Calculated properties

fluorite CaF2, B_i migration, path: the lowest for long-range travel, charge -1 / r2SCAN (remark: a rival form or path lies close; the supercell may bias an open shell's anisotropy; not checked against measurements) / migration barrier at a hydrostatic volume change of -1.5% 1.077 eV / migration barrier at a hydrostatic volume change of +1.5% 1.083 eV / migration barrier at -2% biaxial strain in the (001) plane in the most favourable orientation 0.996 eV / migration barrier at +2% biaxial strain in the (001) plane in the most favourable orientation 0.942 eV / migration barrier at -1% strain under uniaxial stress along [110] in the most favourable orientation 1.057 eV / migration barrier at +1% strain under uniaxial stress along [110] in the most favourable orientation 1.023 eV
rutile GeO2 (P42/mnm), Pt migration by the interstitial mechanism, path: the lowest for long-range travel along one line, charge +2 / r2SCAN (remark: a rival form or path lies close; not checked against measurements) / migration barrier at a hydrostatic volume change of -1.5% 1.619 eV / migration barrier at a hydrostatic volume change of +1.5% 1.600 eV / migration barrier at +2% biaxial strain in the (001) plane 0.939 eV / migration barrier at -1% strain under uniaxial stress along [100] in the most favourable orientation 1.688 eV / migration barrier at +1% strain under uniaxial stress along [100] in the most favourable orientation 1.545 eV